compound & space group & system & lab value & method & remark & result \\
\hline
rutile SnO2 & - & ε_biax = +3% in the (001) plane & SnO2 (P42/mnm): band gap 3.5 eV (n-type electrode) & PBE+D3 & - & theoretical bandgap 0.56 eV \\
Ag2CuAl & P3m1 & - & - & revPBE & - & theoretical bandgap 0.00 eV \\
TaWAl6 & Cmmm & - & - & DFT-PBEsol & - & compression modulus 146 GPa \\
NaZn3 & Pm-3m & - & - & PET-OMAD-S (machine-learned potential) & - & arithmetic mean of the Voigt and Reuss shear moduli 23.03 GPa; Hill Young's modulus EH 55.98 GPa; C11 51.92 GPa; C12 23.25 GPa; C44 31.64 GPa; polycrystalline Poisson's ratio ν (Hill average) 0.215 \\
NbCo2Al & P4/mmm & - & - & WC & - & electronic density of states near the Fermi level (within about 0.2 eV) 0.710 states/eV per atom; average vF 3.963 10⁵ m/s \\
TaMo3 & Cmmm & - & - & PET-OMAD-S (machine-learned potential) & without LO-TO splitting & maximum zone-center phonon frequency (no LO-TO splitting) 248 cm-1 \\
rock-salt NaCl & Fm-3m & at 2 GPa & NaCl (Fm-3m) at ambient pressure: a = 5.64 Å; NaCl (rock salt, Fm-3m) at ambient pressure: density 2.17 g/cm³ & DFT-PBEsol & - & lattice parameter a 5.476 Å; calculated density 2.365 g cm⁻³; mean nearest-neighbour distance 2.738 Å; min. Cl–1NN distance 2.738 Å; maximum distance from Cl to its first-shell neighbors 2.738 Å; dilatation ΔV/V -6.244 % \\
ScGaN2 & P3m1 & - & - & PET-OMat-S (machine-learned potential) & - & enthalpy of formation -1.05 eV atom⁻¹ \\